We ran DFT (PBEsol) on SrRu$_2$SiP (I4mm) and found that its resistivity–mean free path product in the basal plane is 18.88 10⁻¹⁶ Ω m², its ρλ product along [001] is 11.62 10⁻¹⁶ Ω m², its Poisson's ratio (Voigt–Reuss–Hill average) is 0.184, its aggregate compressional wave velocity V$_P$ is 5.420 km s⁻¹, its aggregate shear-wave velocity V$_S$ is 3.373 km s⁻¹ and its Θ$_D$ (elastic) is 428.0 K. We ran DFT (r2SCAN) on HfZr$_2$ (P-6m2) and found that its resistivity–mean free path product in the basal plane is 12.93 10⁻¹⁶ Ω m² and its ρλ product along [001] is 15.67 10⁻¹⁶ Ω m². When LaZr$_2$Zn (P4/mmm) is calculated with DFT (PBEsol), the resistivity–mean free path product in the basal plane is 15.84 10⁻¹⁶ Ω m² and the ρλ product along [001] is 25.79 10⁻¹⁶ Ω m². We ran DFT (r2SCAN) on HfCuAl$_2$ (P4/mmm) and found that its resistivity–mean free path product in the basal plane is 15.68 10⁻¹⁶ Ω m² and its ρλ product along [001] is 11.22 10⁻¹⁶ Ω m². We ran DFT (r2SCAN) on Ba$_2$MgCu (R3m) (same cell size and shape as Ba$_2$MgPd) and found that its resistivity–mean free path product in the basal plane is 20.38 10⁻¹⁶ Ω m² and its ρλ product along [001] is 26.67 10⁻¹⁶ Ω m². We ran DFT (PBEsol) on LaCo2BGe (I4mm) and found that its resistivity–mean free path product in the basal plane is 25.66 10⁻¹⁶ Ω m², its ρλ product along [001] is 8.533 10⁻¹⁶ Ω m², its Poisson's ratio (Voigt–Reuss–Hill average) is 0.257, its aggregate compressional wave velocity V$_P$ is 5.338 km s⁻¹, its aggregate shear-wave velocity V$_S$ is 3.051 km s⁻¹ and its Θ$_D$ (elastic) is 411.3 K. We ran DFT (r2SCAN) on NiTeSe (P3m1) (on the lattice of PdTeSe) and found that its resistivity–mean free path product in the basal plane is 17.19 10⁻¹⁶ Ω m² and its ρλ product along [001] is 20.25 10⁻¹⁶ Ω m². When Ti$_2$MoSn (P4/mmm) is calculated with DFT (r2SCAN), the resistivity–mean free path product in the basal plane is 20.20 10⁻¹⁶ Ω m² and the ρλ product along [001] is 13.71 10⁻¹⁶ Ω m². When Hf2GaN (R3m) (at 2.5 GPa) is calculated with DFT (PBEsol), the resistivity–mean free path product in the basal plane is 13.78 10⁻¹⁶ Ω m² and the ρλ product along [001] is 23.00 10⁻¹⁶ Ω m². When SrAu$_2$Sn (R-3m) is calculated with DFT (PBEsol), the resistivity–mean free path product in the basal plane is 10.79 10⁻¹⁶ Ω m², the Poisson's ratio (Voigt–Reuss–Hill average) is 0.325, the aggregate compressional wave velocity V$_P$ is 2.799 km s⁻¹, the aggregate shear-wave velocity V$_S$ is 1.426 km s⁻¹ and the Θ$_D$ (elastic) is 163.2 K. When VW$_4$ (R-3m) is calculated with DFT (PBEsol), the resistivity–mean free path product in the basal plane is 8.647 10⁻¹⁶ Ω m², the ρλ product along [001] is 9.285 10⁻¹⁶ Ω m², the Poisson's ratio (Voigt–Reuss–Hill average) is 0.302, the aggregate compressional wave velocity V$_P$ is 5.287 km s⁻¹, the aggregate shear-wave velocity V$_S$ is 2.817 km s⁻¹ and the Θ$_D$ (elastic) is 378.9 K. We ran DFT (PBEsol) on ZrRuSi$_2$ (R-3m) (same cell size and shape as ZrCoSi$_2$) and found that its resistivity–mean free path product in the basal plane is 11.28 10⁻¹⁶ Ω m² and its ρλ product along [001] is 20.26 10⁻¹⁶ Ω m². We ran DFT (r2SCAN) on BaCuAs2 (R-3m) (on the lattice of BaRhAs2) and found that its resistivity–mean free path product in the basal plane is 11.05 10⁻¹⁶ Ω m² and its ρλ product along [001] is 25.61 10⁻¹⁶ Ω m². When ordered TiTa$_{0.5}$Nb$_{1.5}$ (P3m1) is calculated with DFT (PBEsol), the resistivity–mean free path product in the basal plane is 8.393 10⁻¹⁶ Ω m², the ρλ product along [001] is 5.721 10⁻¹⁶ Ω m², the Poisson's ratio (Voigt–Reuss–Hill average) is 0.388, the aggregate compressional wave velocity V$_P$ is 4.902 km s⁻¹, the aggregate shear-wave velocity V$_S$ is 2.098 km s⁻¹ and the Θ$_D$ (elastic) is 273.5 K. When Sc$_2$GeTe (R3m) is calculated with DFT (r2SCAN), the resistivity–mean free path product in the basal plane is 81.97 10⁻¹⁶ Ω m² and the ρλ product along [001] is 53.21 10⁻¹⁶ Ω m². When CaY$_2$Pt$_3$ (P4/mmm) is calculated with DFT (PBEsol), the resistivity–mean free path product in the basal plane is 10.43 10⁻¹⁶ Ω m², the ρλ product along [001] is 11.42 10⁻¹⁶ Ω m², the Poisson's ratio (Voigt–Reuss–Hill average) is 0.332, the aggregate compressional wave velocity V$_P$ is 3.674 km s⁻¹, the aggregate shear-wave velocity V$_S$ is 1.842 km s⁻¹ and the Θ$_D$ (elastic) is 224.3 K. When SrAlLaIn (P4mm) is calculated with DFT (PBEsol), the resistivity–mean free path product in the basal plane is 23.07 10⁻¹⁶ Ω m², the ρλ product along [001] is 14.45 10⁻¹⁶ Ω m², the Poisson's ratio (Voigt–Reuss–Hill average) is 0.269, the aggregate compressional wave velocity V$_P$ is 3.674 km s⁻¹, the aggregate shear-wave velocity V$_S$ is 2.066 km s⁻¹ and the Θ$_D$ (elastic) is 222.2 K. When MgPd$_2$Ag (P4/mmm) is calculated with DFT (r2SCAN), the resistivity–mean free path product in the basal plane is 14.15 10⁻¹⁶ Ω m² and the ρλ product along [001] is 13.06 10⁻¹⁶ Ω m². When Mo2CuAl (P4/mmm) (on the lattice of Ti2CuAl) is calculated with DFT (PBEsol), the resistivity–mean free path product in the basal plane is 8.161 10⁻¹⁶ Ω m² and the ρλ product along [001] is 14.86 10⁻¹⁶ Ω m². When TiPtPd$_2$ (P4/mmm) (same cell size and shape as HfPtPd$_2$) is calculated with DFT (PBEsol), the resistivity–mean free path product in the basal plane is 35.81 10⁻¹⁶ Ω m² and the ρλ product along [001] is 45.15 10⁻¹⁶ Ω m². We ran DFT (PBEsol) on ScPtCd (I4mm) (on the lattice of ScPtAu) and found that its resistivity–mean free path product in the basal plane is 15.12 10⁻¹⁶ Ω m² and its ρλ product along [001] is 39.53 10⁻¹⁶ Ω m². We ran DFT (r2SCAN) on ZrTiN2 (P-6m2) and found that its resistivity–mean free path product in the basal plane is 24.29 10⁻¹⁶ Ω m² and its ρλ product along [001] is 8.107 10⁻¹⁶ Ω m². When La$_2$PTe (R-3m) (same cell size and shape as La$_2$AsTe) is calculated with DFT (r2SCAN), the resistivity–mean free path product in the basal plane is 21.09 10⁻¹⁶ Ω m² and the ρλ product along [001] is 36.44 10⁻¹⁶ Ω m². We ran MS2 on hexagonal OsB and found that its resistivity–mean free path product in the basal plane is 8.538 10⁻¹⁶ Ω m² and its ρλ product along [001] is 14.71 10⁻¹⁶ Ω m². When TiHfNiAu (P4mm) (same cell size and shape as TiTaNiAu) is calculated with DFT (r2SCAN), the resistivity–mean free path product in the basal plane is 11.06 10⁻¹⁶ Ω m² and the ρλ product along [001] is 16.93 10⁻¹⁶ Ω m². When ZrAg$_2$Ga (I4/mmm) is calculated with DFT (r2SCAN), the resistivity–mean free path product in the basal plane is 15.75 10⁻¹⁶ Ω m² and the ρλ product along [001] is 11.48 10⁻¹⁶ Ω m². When SrPd$_2$GeP (I4mm) is calculated with DFT (PBEsol), the resistivity–mean free path product in the basal plane is 16.30 10⁻¹⁶ Ω m², the ρλ product along [001] is 10.28 10⁻¹⁶ Ω m², the Poisson's ratio (Voigt–Reuss–Hill average) is 0.306, the aggregate compressional wave velocity V$_P$ is 4.709 km s⁻¹, the aggregate shear-wave velocity V$_S$ is 2.487 km s⁻¹ and the Θ$_D$ (elastic) is 314.6 K. When Au (Fm-3m) (+3% uniaxial strain along [001], other dimensions held) is calculated with WC, the resistivity–mean free path product in the basal plane is 8.588 10⁻¹⁶ Ω m², the ρλ product along [001] is 8.500 10⁻¹⁶ Ω m², the E(ε) − E(0) is 7.815 meV atom⁻¹ and the σ (uniaxial, tension positive) is 5.182 GPa. We ran DFT (r2SCAN) on PtAuAg$_2$ (P4mm) and found that its resistivity–mean free path product in the basal plane is 8.284 10⁻¹⁶ Ω m² and its ρλ product along [001] is 12.67 10⁻¹⁶ Ω m². We ran DFT (PBEsol) on WTiSi$_2$ (P4mm) (same cell size and shape as WMoSi$_2$) and found that its resistivity–mean free path product in the basal plane is 8.452 10⁻¹⁶ Ω m² and its ρλ product along [001] is 22.40 10⁻¹⁶ Ω m². When TaNi$_2$B$_2$ (I4/mmm) is calculated with DFT (PBEsol), the resistivity–mean free path product in the basal plane is 12.30 10⁻¹⁶ Ω m², the ρλ product along [001] is 5.808 10⁻¹⁶ Ω m², the Poisson's ratio (Voigt–Reuss–Hill average) is 0.249, the aggregate compressional wave velocity V$_P$ is 6.959 km s⁻¹, the aggregate shear-wave velocity V$_S$ is 4.021 km s⁻¹ and the Θ$_D$ (elastic) is 627.4 K. We ran SCAN+rVV10 on Pt (+1% axial strain in the [111] direction) and found that its resistivity–mean free path product in the basal plane is 3.393 10⁻¹⁶ Ω m², its ρλ product along [001] is 3.591 10⁻¹⁶ Ω m², its E(ε) − E(0) is 0.447 meV atom⁻¹ and its σ (uniaxial, tension positive) is 1.235 GPa.